DFT results

PBEsol ΔSCF on r2SCAN geometries gives Mg on Hf's site next to Si on Hf's site in monoclinic HfO2 (P21/c) (charge -2, atom: Mg with 6 O at 1.98 to 2.19 Å, part of the defect) (remark: such values missed their lab check, which had only other elements; the frozen core may make Mg's shifts 10 to 20% too large) a ΔEB(Mg 2p) relative to Mg_Hf (q = -2) of -0.17 eV.
r2SCAN ΔSCF predicts that Mg-site B in MgO (Fm-3m) (charge +1, atom: Mg with 6 O at 2.00 to 2.17 Å and 1 B at 2.44 Å, 2.4 Å from the defect) (remark: such values missed their lab check, which had only other elements; the frozen core may make Mg's shifts 10 to 20% too large) has a Mg 2p core-level shift relative to the perfect crystal of 0.78 eV, an initial-state Mg 2p binding-energy shift with respect to the pristine crystal of 0.80 eV and a final-state relaxation contribution to the Mg 2p BE shift from the perfect-lattice value of -0.02 eV.